Calculated properties

## monoclinic PdNi4Cu3 [P2/c]
r²SCAN results
lattice constant a: 4.352 Å
lattice constant b: 5.131 Å
lattice constant c: 8.376 Å